MnGe$_2$O$_6$ (space group C2/c) by r²SCAN+U → B$_0$ 113 GPa
K$_4$P$_4$O$_8$N$_4$H$_4$·4H$_2$O (space group P2$_1$/c) by r2SCAN → electron effective mass m* 0.57 m0
BaNiGe (space group C2/m) by r2SCAN → Ba 5d PDOS at E$_F$ (states/eV/Ba atom) 0.43, Ni 3d PDOS at E$_F$ (states/eV/Ni atom) 0.61, Ge 4s PDOS at E$_F$ (states/eV/Ge atom) 0.025, Ge 4p PDOS at E$_F$ (states/eV/Ge atom) 0.55
Ca$_2$FeIr$_3$Ga$_4$ (space group P-4m2) by r2SCAN → shortest Ir–Ga bond length 2.50 Å, shortest Fe–Ga bond length 2.52 Å, shortest Ca–Ir bond length 3.10 Å
Tl$_3$AgMn$_2$Br$_9$ (space group P-3m1) by r²SCAN+U+rVV10 → Ag magnetic moment -0.15 μ_B, Mn magnetic moment 4.36 μ_B
Ba$_5$Pd$_2$Ga (space group I4/mcm) by r2SCAN → minimum Pd–Pd interatomic distance 2.82 Å, shortest Ba–Pd bond length 3.37 Å, shortest Ba–Ga bond length 3.64 Å
Lu$_2$O$_2$Se (lutetium oxyselenide) (space group P6$_3$/mmc) by r2SCAN → average QTAIM atomic volume of Lu 12.6 Å^3, average QTAIM atomic volume of O 13.8 Å^3, average QTAIM atomic volume of Se 28.3 Å^3
Fe$_6$Ge$_2$C (space group P4/mmm) by r2SCAN → E$_f$ 0.09 eV/atom
CrW$_2$Se$_4$S$_2$ (space group Pc) by r²SCAN+rVV10 → elastic stiffness C11 46.5 GPa, elastic stiffness C12 15.1 GPa, elastic stiffness C13 18.1 GPa, elastic stiffness C22 190 GPa, elastic stiffness C23 36.2 GPa, elastic stiffness C33 184 GPa
La$_3$ZnGa$_3$Ge$_2$ (space group P-62m) by r2SCAN → ε$_1$ at 633 nm 5.9, imaginary part of the dielectric function at 633 nm 29
FrBi$_4$F$_{13}$ (space group I-4) by r2SCAN → conduction-band effective mass parallel to the ab plane 4.1 m0, effective electron mass in the c direction 0.99 m0
ScCoSi$_2$ (space group Cmcm) by r2SCAN → color coordinate L* 75, colour parameter a* 2, b* 0.00, C*$_{ab}$ 2
RaTeO$_3$ (space group P2$_1$/m) by HSE06 → calculated band gap E$_g$ 4.07 eV
C$_{10}$H$_{16}$O$_4$ (space group P-1) by HSE06 → calculated direct band gap 7.27 eV, calculated band gap including spin-orbit coupling 7.09 eV
In$_4$Sn$_2$Bi$_5$ (space group C2/m) by r²SCAN+rVV10 → N(E$_F$) including spin-orbit coupling 0.42 per eV per atom
KTb$_2$CuS$_4$ (space group Cmcm) by r2SCAN → electric field gradient (EFG) V$_{zz}$ at potassium nuclei 0.68 ×10²¹ V/m², (V$_{xx}$ − V$_{yy}$)/V$_{zz}$ at the K site 0.64, magnitude of C$_Q$(K) 0.990 MHz, highest zero-field quadrupole resonance frequency of the K nuclei 0.527 MHz, electric field gradient (EFG) V$_{zz}$ at copper nuclei -2.46 ×10²¹ V/m², (V$_{xx}$ − V$_{yy}$)/V$_{zz}$ at the Cu site 0.92
NiCu$_5$Zn (space group Cm) by r2SCAN → V/N 11.5 Å3/atom
Sc$_2$Al$_3$Si$_2$ (space group C2/m) by r2SCAN → ε$_1$ at 633 nm 3.7, imaginary part of the dielectric function at 633 nm 28
Ca6Sn2NS (space group Fm-3m) by r²SCAN+rVV10 → average QTAIM atomic volume of Ca 15.2 Å^3, average QTAIM atomic volume of Sn 59.6 Å^3, average QTAIM atomic volume of N 19.3 Å^3, average QTAIM atomic volume of S 29.9 Å^3
Ca(OH)At (space group C2/m) by r²SCAN shifted to the HSE06 gap → energy at which direct absorption first reaches 1 per micrometre 3.74 eV, calculated offset of the absorption onset above the band gap 0.30 eV, energy at which direct absorption first reaches 10 per micrometre 4.69 eV, α$_{dir}$(589 nm) 0.00 per μm, theoretical maximum power conversion efficiency of a 0.5 μm thick solar cell from direct absorption 0.4 %
CsAuBr2 (space group R-3m) by r²SCAN+rVV10 → conduction-band effective mass parallel to the ab plane 0.86 m0, effective electron mass in the c direction 0.51 m0
Gd(CO3)F (space group P-62m) by r2SCAN → energy above the convex hull 5 meV atom⁻¹, cohesion energy 6.35 eV/atom, crystal density 5.84 g/cm³
Sc$_3$AgAu$_2$ (space group P4/mmm) by r2SCAN → elastic shear modulus 39.7 GPa, Young modulus 106 GPa, Poisson ratio (ν) 0.33, crystal density 9.02 g/cm³, bulk modulus under hydrostatic loading 106 GPa, A$_U$ 0.64
LaRh$_2$Cu$_4$ (space group I4/mmm) by r2SCAN → La 5d PDOS at E$_F$ (states/eV/La atom) 0.49, La 4f PDOS at E$_F$ (states/eV/La atom) 0.038, Rh 4d PDOS at E$_F$ (states/eV/Rh atom) 0.64, Cu 3d PDOS at E$_F$ (states/eV/Cu atom) 0.10